Formula  Space group  Case  Method  Remark  E_f [eV]  measured
ScNbO4  Pmc21  neutral O vacancy (site 2 of 4), 24-atom cell, from the pure elements  MACE-MPA-0 (machine-learned potential)  -  4.5  -
W  -  neutral monovacancy, relative to the pure elements, supercell of 32 atoms  GFN1-xTB (tight binding)  -  1.0  W (Im-3m): vacancy formation energy 3.7 eV (quenched-in residual resistivity)
beta-Ge₃N₄  -  neutral native Ge interstitial, 28-atom simulation cell, Ge-rich chemical potentials  r2SCAN  doubtful: it includes the strain energy of another functional's geometry  5.1  -
VNbMo₂O₁₀  P4mm  neutral O vacancy (next to 1 V), relative to the pure elements, supercell of 28 atoms  PBE  -  3.0  -
ordered Bi₂Se₀.₅S₀.₅  P3̄m1  neutral Bi vacancy (next to 3 Bi and 3 S), relative to the pure elements, supercell of 36 atoms  PET-OMAD-S (machine-learned potential)  doubtful: it includes the strain energy of another functional's geometry  1.0  -
shandite-type Rh₃Pb₂Se₂  -  neutral Rh-on-Pb antisite (8-fold site), relative to the pure elements, supercell of 28 atoms  PBEsol  -  2.5  -
YLuTa₂O₈  C2  neutral Lu-on-Ta antisite (site 1 of 2), relative to the pure elements, supercell of 24 atoms  SevenNet-0 (machine-learned potential)  -  3.5  -
rutile MgF2  P42/mnm  neutral F interstitial, under -2.4% of biaxial strain in the (001) plane, 24-atom cell, Mg-rich  PBE+D3  doubtful: it includes the strain energy of another functional's geometry  6.9  -
MgTe  Cmc21  neutral Mg vacancy, under +1.5% of biaxial strain in the (10-10) plane, 32-atom cell, Mg-rich  MACE-MPA-0 (machine-learned potential)  -  2.1  -
Cu₃Sn  P6₃/mmc  neutral Sn vacancy, 24-atom simulation cell, Sn-rich chemical potentials  PBE  doubtful: it includes the strain energy of another functional's geometry  1.2  -
YSc5N6  P-3m1  neutral N vacancy (site 2 of 3), 36-atom cell, from the pure elements  PBEsol  -  3.3  -
LiH₂OBr  Cmcm  neutral native O interstitial, relative to the pure elements, supercell of 40 atoms  r2SCAN  doubtful: it includes the strain energy of another functional's geometry  0.8  -